Computed values

rev-vdW-DF2 gives the band of the rock of CH3 bonded to C (the highest in wavenumber of 5 such; one mode per cell) at the reacting site after the step O-HfCl3* + tBuOH → O-HfCl2(OtBu)* + HCl (earlier: HfCl4 binds at O-H and loses Cl as HCl) on α-cristobalite SiO2(101) with a single-silanol density of 4.9 nm⁻² (simulation cell of 1.6 nm²) (remark: not checked against measurements; the product may have lower forms) an absolute IR intensity A per cell (E-field perpendicular to the surface) of 7.2 km/mol.